Computed values

compound  case  theory  remark  diagonal component of the isotropic elastic dipole tensor, P_11 = P_22 = P_33 (charge state 0, positive for lattice expansion) [eV]
c-elemental silicon  interstitial magnesium (Mg_i), in its lowest form at each charge  r2SCAN  unreliable, as a carrier is only weakly bound  6.1